Computed values

* tetragonal KHg₄Bi₂As in P4/mmm, No. 123: DFT (r2SCAN) (remark: doubtful: it relaxed to a cell whose proportions differ from the given one's by over 8%) N(E) within ~0.4 eV of EF 0.497 states/eV per atom, energy relative to the composition-weighted average of KHg₄Bi₃ and KHg₄As₃ in their P4/mmm forms 54.10 meV/atom
* cubic PbNbO₃ in Pm3̄m, No. 221, neutral missing O atom (v_O), 40 atoms/cell: DFT (r2SCAN) N(E) within ~0.4 eV of EF 0.282 states/eV per atom